Computed values

When the reaction N2H4(g) → N2H3* + H* (dissociative adsorption; N2H3 goes to the In rest atom and H to the In adatom) at an adatom and the nearest rest atom (bare In and bare In) on clean In-adatom InN(0001)-(2×2) surface (1.30 nm² supercell) is calculated with transition-state theory on RPBE//r2SCAN+rVV10 (remark: r2SCAN+rVV10 missed its lab check on barriers; a structure isn't fully relaxed; its electronic state is in doubt; the surface has already gained unpaired spins), the common logarithm of the rate constant in s⁻¹ for the adsorbed reactant to cross the barrier at 400 °C is 4.3, the common logarithm of the rate constant in s⁻¹ for the adsorbed reactant to cross the barrier at 550 °C is 6.0 and the common logarithm of the rate constant in s⁻¹ for the adsorbed reactant to cross the barrier at 700 °C is 7.1.

When the reaction N-H* + V(NMe2)4 → N-V(NMe2)3* + HNMe2 (first ligand exchange) on β-Si3N4(0001) with 6.0 NH2 and 6.0 NH per nm² (1.50 nm² cell) is calculated with transition-state theory on rev-vdW-DF2//r2SCAN+rVV10 (remark: r2SCAN+rVV10 missed its lab check on barriers), the common logarithm of the rate constant in s⁻¹ for the adsorbed reactant to cross the barrier at 100 °C is -5.6, the common logarithm of the rate constant in s⁻¹ for the adsorbed reactant to cross the barrier at 200 °C is -1.8, the common logarithm of the rate constant in s⁻¹ for the adsorbed reactant to cross the barrier at 300 °C is 0.7 and the common logarithm of the rate constant in s⁻¹ for the adsorbed reactant to cross the barrier at 400 °C is 2.4.

We ran transition-state theory on ωB97M-V//r2SCAN+rVV10 on the reaction O-H* + ZrCp(NMe2)3 → O-Zr(C5H5)(NMe2)2* + HNMe2 (first ligand exchange) on hydroxylated monoclinic HfO2(-111), with 2.3 terminal OH, 2.3 bridging OH and 2.3 H2O per nm² (1.31 nm² cell) (remark: r2SCAN+rVV10 missed its lab check on barriers) and found that its common logarithm of the rate constant in s⁻¹ for the adsorbed reactant to cross the barrier at 100 °C is 10.8, its common logarithm of the rate constant in s⁻¹ for the adsorbed reactant to cross the barrier at 200 °C is 11.3, its common logarithm of the rate constant in s⁻¹ for the adsorbed reactant to cross the barrier at 300 °C is 11.6 and its common logarithm of the rate constant in s⁻¹ for the adsorbed reactant to cross the barrier at 400 °C is 11.9.

We ran transition-state theory on rev-vdW-DF2//r2SCAN+rVV10 on the reaction O-H* + Ge2H6 → O-GeH3* + GeH4 (first ligand exchange; GeH3 = germyl) on hydroxylated α-Al2O3(0001), with 15.3 bridging OH per nm² (1.37 nm² cell) (remark: r2SCAN+rVV10 missed its lab check on barriers) and found that its lg(k/s⁻¹) for passage over the barrier from the adsorbed state at 300 °C is -1.8 and its lg(k/s⁻¹) for passage over the barrier from the adsorbed state at 400 °C is 0.2.